r²SCAN gives NbAuZn2 (space group Cmmm, #65) a volume of 16 Å^3/atom.